DFT results

formula	space group	case	functional	remark	result
BiSi15	P1	far pair	PET-OMAD-S (machine-learned potential)	-	pair association energy (negative favors association) 0.141 eV
Ti2CN	R-3m	(11-20) facet, 6.0 Å film	DFT-LDA	doubtful: the k-mesh, or the interpolation on it, may be too coarse	DOS within ~0.2 eV of EF 0.493 states/eV per atom
ordered Ge0.7Si0.3	Cm	neutral germanium vacancy defect (site 1 of 7), 30-atom cell	DFT (PBEsol)	-	mean outward displacement of first-shell atoms from the defect site -0.598 Å; largest displacement of a host atom 2.151 Å
TaMoSe4	C2/m	two-dimensional crystal, 2 layers	DFT-LDA	-	work function 5.8 eV
Ga2AlBN2As2	Pm	-	r²SCAN+rVV10	doubtful: it includes the strain energy of another functional's geometry	enthalpy of mixing ΔH_mix from the P3m1 end members GaAlNAs and GaBNAs 53.05 meV/atom
ordered InP0.125As0.875	R3	neutral phosphorus-on-arsenic antisite defect (site 2 of 3), 32-atom cell	PBE+D3(BJ)	-	calculated ε(lowest unoccupied) − ε(highest occupied) 0.000 eV
SrCu2O3	Pmmn	(100) surface, 3.9 Å film	DFT (PBEsol)	-	work function 4.5 eV
Ni5Pd3Si2Ge6	Pm	-	PET-OMat-S (machine-learned potential)	-	B0 132 GPa